Computed values

formula & space group & case & functional & remark & result \\
\hline
cluster of 2 Fe atoms on the clean W termination of WC(0001) & - & lowest-energy 2D structure, lying flat & r²SCAN+rVV10 & - & shortest Fe-Fe internuclear distance in the cluster 2.72 Å; d_min(W_surf) 2.46 Å; qB(cluster) -0.11 e; net spin magnetisation of the cluster by Hirshfeld partitioning 5.8 μB; cluster–substrate binding energy excluding the relaxation of the detached cluster (positive = bound) 7.25 eV \\
bare Al(111) & - & ordered monolayer of the thiol C12H23F3S (R-SH → RS* + ½ H2, R = 12,12,12-trifluorododecyl), 3.63 molecules per nm², 1 per cell & rev-vdW-DF2 & this kind of calculation missed its lab check & coating thickness t (highest atom of the surface before coating to highest atom of the monolayer, H ignored) 13.6 Å \\
ZrO2:Lu (Pca2₁, 6.25% cation-site substitution, 1.56% of O sites vacant for charge balance) & - & (001) film, +2% biaxial strain, Zr30Lu2O63 SQS cell, homogeneous polarization switching via Pbcm with O crossing the cation planes & LDA & not checked against measurements & polarization reversal barrier 132.7 meV per formula unit; ΔE(reversed − initial), same dopant site occupancy 2.2 meV per formula unit; ferroelectric polarization Ps along c, half of the total reversal 2P_s 66.9 μC/cm2 \\
amorphous multicomponent oxide with In, Ga and Zn cations in a mole ratio of 1:4:1 & - & O atom (bonded to 3 Ga; 3.02 Å from the defect) at an O vacancy holding two H (charge 0; as two H on metals; the missing O was bonded to 1 In, 1 Ga and 1 Zn; nearest metals Ga at 1.7 Å, Zn at 2.1 Å, In at 2.3 Å, Ga at 3.3 Å and Ga at 3.7 Å) & HSE06 on r²SCAN geometries & such values missed their lab check; a learned potential made the glass & electric quadrupole coupling constant C_Q of the O-17 nucleus 4.92 MHz \\
reaction Ni(iPr-amd)2* → Ni(CH3CH(CH3)NC(CH3)NC(CH3)CH3)(iPr-amd)* + H* on Al/Ni-terminated NiAl(110) precovered with 0.6 iPr-amd per nm² & - & 1.64 nm² cell, iPr-amd: N,N'-diisopropylacetamidinate & harmonic transition-state theory on RPBE//rev-vdW-DF2 & the layer rearranges into a higher form than its reference, and a lower one may exist; may be too fast, as any rise to the separated fragments isn't counted; the reactant is unbound in this method, so this means little & log₁₀ of the forward rate constant kf (s⁻¹) at 200 °C -1.8; log₁₀ of the forward rate constant kf (s⁻¹) at 300 °C 0.9; log₁₀ of the forward rate constant kf (s⁻¹) at 400 °C 2.8 \\
β-Si3N4(0001) with 6.0 NH2/nm² and 6.0 NH/nm² & - & band of the Si-N stretch of NH bonded to Ru and Si (one mode per cell) at the reacting site after the step N-H* + Ru(EtCp)(dmpd) → N-Ru(EtCp)* + Hdmpd (dmpd = 2,4-dimethylpentadienyl), in-plane cell area of 1.5 nm² & r²SCAN+rVV10 & such values missed their lab check in r2SCAN+rVV10; the product may have lower forms & harm. freq. 894 1/cm \\
zinc-blende GaAs & F-43m & Mg on Ga's site next to a vacancy of As, charge +1, spin 1/2, about C3v symmetry, nucleus: Ga with 4 As at 2.46 to 2.48 Å, 3.82 Å from the atom with the most spin, mean of 6 alike & PBEsol on HSE06 geometries & this charge is never the stable one; not fully relaxed & ∫(ρ↑ − ρ↓) dV over the atom's Voronoi cell 0.008 electrons \\
the gas-phase dissociative ionization e⁻ + GaMePh → GaMe⁺ + Ph + 2 e⁻ & - & - & CCSD(T)//ωB97X-D3(BJ) & not checked against measurements & thermochemical threshold Eth(0 K) 9.77 eV \\
bixbyite diindium trioxide & Ia-3, No. 206 & N-for-O substitution (N(O)), total magnetic moment 0 μB for q = +5 and 1 μB for q = +4 & HISS & it has rearranged away from the named sites; an unsure charge correction; the same atoms are lower as another defect; the host itself traps this carrier about as well; this method missed its lab check & (+5/+4) thermodynamic transition level above the valence band edge 0.54 eV; (+5/+4) thermodynamic transition level below the conduction band edge 3.00 eV \\
ordered Mg0.25Zn0.75Se & P-43m, No. 215 & Rh-for-Mg substitution (Rh(Mg)), ordered alloy & r2SCAN & the spin is unsure & number of unpaired electrons per defect of charge +2 1; number of unpaired electrons per defect of charge +1 2; number of unpaired electrons per defect of charge 0 3; number of unpaired electrons per defect of charge -1 2; m_loc(Rh), q = +2, PAW-sphere projection 0.55 μB; m_loc(Rh), q = +1, PAW-sphere projection 1.23 μB \\
amorphous Ga2O3 & - & O atom (bonded to 3 Ga at 1.87 to 2.10 Å), defect-free, quenched sample 6 & r²SCAN with semicore states & such values missed their lab check; a learned potential made the glass & electric quadrupole coupling constant C_Q of the O-17 nucleus 4.17 MHz \\
sapphire (aluminum(III) oxide) & - & Si-for-Al substitution neighboring a La-for-Al substitution (Si(Al)–La(Al)), charge 0, spin 1/2, about C1 symmetry, nucleus: O with 1 Si at 1.69 Å and 3 Al at 1.89 to 2.10 Å, 1.69 Å from the atom with the most spin & r²SCAN on HSE06 geometries & this charge is never the stable one; in a test radical the isotropic part was over 25% off the all-electron value & isotropic ¹⁷O hyperfine constant A_iso -50.4 MHz; ¹⁷O anisotropic HFCC A_aniso (A∥ = A_iso + 2A_aniso) -5.08 MHz \\